HfZrSn2S8 (space group No. 119), neutral tin vacancy (site 1 of 2), 24-site supercell, all Δμ = 0 relative to the elemental phases
functional: PBEsol
formation energy: 3.21 eV

K2LiAlH6 (space group Fm-3m), neutral Li vacancy, 40-atom cell, from the pure elements
functional: r2SCAN
formation energy: 3.07 eV

La2Rh3Al (space group R-3m), neutral Rh-on-La antisite, 24-atom cell, from the pure elements
functional: HSE06
remark: doubtful: it includes the strain energy of another functional's geometry
formation energy: 1.99 eV

Zn8S3Se3Te2 (space group No. 156), neutral zinc vacancy (site 4 of 8), 48-site supercell, all Δμ = 0 relative to the elemental phases
functional: PET-OMat-S (machine-learned potential)
formation energy: 2.66 eV